bare tungsten(110), full inhibitor layer of butylphosphonic acid (bound by BuPO3H2 → PC4H10O3* + ½ H2), surface cell area 1.48 nm², 5.4 molecules nm⁻²
functional: RPBE//r²SCAN+rVV10
remark: r2SCAN+rVV10 missed its lab check on layers' densities and losses; its electronic state is in doubt
mean reaction energy per molecule: -0.63 eV
reaction energy of putting back the most weakly held molecule: 1.06 eV

bare ruthenium(0001), full inhibitor layer of acetone (bound by acetone → C3H5O* + ½ H2), surface cell area 1.57 nm², 4.4 molecules nm⁻²
functional: optB88-vdW//r²SCAN+rVV10
remark: r2SCAN+rVV10 missed its lab check on layers' densities and losses
mean reaction energy per molecule: -0.88 eV
reaction energy of putting back the most weakly held molecule: -0.68 eV

bare Mo(110), full inhibitor layer of diethyl disulfide (bound by Et2S2 → 2 C2H5S*), 1.54 nm² cell, 2.6 molecules per nm²
functional: r²SCAN+rVV10
remark: this method missed its lab check on layers' densities and losses
mean reaction energy per molecule: -5.39 eV
reaction energy of putting back the most weakly held molecule: -4.63 eV